Calculations on amorphous Si0.579C0.126N0.295:H (5 at.% H, 2.424 g/cm3) with r2SCAN+rVV10 (remark: a learned potential made the glass) yield an optical dielectric constant of 7.84 and a total static dielectric constant of 11.7. Calculations on amorphous Hf26.8Ba14.4O40.6N18.2 with r2SCAN+rVV10 (remark: a learned potential made the glass; this method failed its lab check; its conductivities tend to be low) yield an Allen–Feldman κ at 100 K of 0.332 W/(m K), an Allen–Feldman κ at 150 K of 0.420 W/(m K), an Allen–Feldman κ at 200 K of 0.485 W/(m K), an Allen–Feldman κ at 250 K of 0.532 W/(m K), an Allen–Feldman κ at 400 K of 0.606 W/(m K) and an Allen–Feldman κ at 500 K of 0.629 W/(m K). With r2SCAN+rVV10, we obtain for amorphous Al20.6Si16.8O58.9N3.8 (remark: a learned potential made the glass; this method failed its lab check; its conductivities tend to be low) a κ_AF(300 K) of 1.10 W/(m K) and a thermal diffusivity κ/(ρc) at 300 K of 0.534 mm²/s. Calculations on Ca_i in amorphous SiO2 (site-to-site average) with HSE06 (remark: this method missed its lab check; a learned potential made the glass; HSE06 spreads holes too much in silica) yield a vertical CTL (0 → +1) vs. VBM of 2.28 eV and a vertical defect level below E_c, charge state 0 to +1 of 5.23 eV. Calculations on amorphous Ta75La25 oxide with r2SCAN+rVV10 (remark: a learned potential made the glass) yield a harmonic heat capacity at 100 K of 0.133 J/(g K), a harmonic heat capacity at 150 K of 0.192 J/(g K), a harmonic heat capacity at 200 K of 0.237 J/(g K), a harmonic heat capacity at 250 K of 0.271 J/(g K), a harmonic heat capacity at 300 K of 0.296 J/(g K) and a harmonic heat capacity at 400 K of 0.329 J/(g K). Calculations on amorphous Ti-Al-O (cation ratio Ti:Al = 51:49) with r2SCAN+rVV10 (remark: a learned potential made the glass) yield an optical dielectric constant of 4.28 and a total static dielectric constant of 17.4. With r2SCAN with HSE06's shift, we obtain for amorphous arsenic-tellurium-selenium (29 at.% As, 16 at.% Te and 55 at.% Se) (remark: a learned potential made the glass) a n(1550 nm) of 3.160. With r2SCAN+rVV10, we obtain for amorphous Ge28Te48Se24 (remark: a learned potential made the glass) an optical dielectric constant of 12.1 and a total static dielectric constant of 21.7.